Calculated properties

With RPBE + dilute-defect thermodynamics, we obtain for Re$_2$Al (I4/mmm) (0.2 at% Re above stoichiometry) (remark: the same calculation in r2SCAN missed its lab check on diffusion in compounds; the path's top is no true saddle, so the barrier is a little low) an effective activation energy of Re vacancy diffusion along the c axis at 300 °C (formation + migration) of 6.38 eV.